Q: What does r2SCAN+U give for orthorhombic NiV2(NH3)2O6 in Pnma, no. 62?
A: The electron DOS effective mass is 2.3 m0, the effective density of states in the conduction band at 300 K is 8.9e+19 per cm³, the spacing of the two lowest conduction bands in the spin channel of the CBM is 0.00 eV, the separation between the spin-up and spin-down conduction band minima is 0.06 eV, the mh is 18 m0 and the hole DOS mass mdh is 9.2 m0.